First-principles data

[DFT (r2SCAN)] Mg3Al2N4 (C2/c), +2.4% uniaxial strain along [100]: d_max from Mg to its first coordination shell = 2.720 Å
[DFT-PBEsol] orthorhombic Zn3MgO4 (Pmm2, orthorhombic): d_max from Mg to its first coordination shell = 1.971 Å
[DFT-PBEsol] monoclinic ZnCdMg2O4 (Pm, monoclinic), (001)-plane biaxial strain: -1%: d_max from Mg to its first coordination shell = 2.015 Å, strain component in the direction normal to (001) = 1.109 %
[DFT-PBEsol] orthorhombic ZnCuMg (Imma, orthorhombic), +3% uniaxial deformation along [100]: d_max from Mg to its first coordination shell = 3.101 Å, average lateral strain = -0.573 %
[DFT (r2SCAN)] MgCdHg3ZnTe6 (P1), +3.6% uniaxial strain along [010]: d_max from Mg to its first coordination shell = 2.808 Å, average lateral strain = -1.138 %
[DFT (r2SCAN)] orthorhombic FeMg3Si2O8 (Pmc21, orthorhombic), +2.25% uniaxial deformation along [010]: d_max from Mg to its first coordination shell = 2.215 Å, average lateral strain = -0.570 %
[DFT-PBEsol] orthorhombic Zn2Cd2MgTe5 (Imm2, orthorhombic), (001)-plane biaxial strain: +2%: d_max from Mg to its first coordination shell = 2.788 Å, strain component in the direction normal to (001) = -2.562 %
[DFT-PBEsol] orthorhombic AlMg10As (Amm2, orthorhombic), -2.4% uniaxial deformation along [010]: d_max from Mg to its first coordination shell = 3.267 Å, average lateral strain = 0.579 %
[DFT-PBE] orthorhombic Sn2CdMgSe4 (Cmmm, orthorhombic), -1.6% uniaxial deformation along [001]: d_max from Mg to its first coordination shell = 2.873 Å, average lateral strain = 0.504 %
[DFT-PBEsol] monoclinic Ag2Co2MnMg (P21/m, monoclinic), -2.25% uniaxial deformation along [001]: d_max from Mg to its first coordination shell = 2.764 Å, average lateral strain = 0.911 %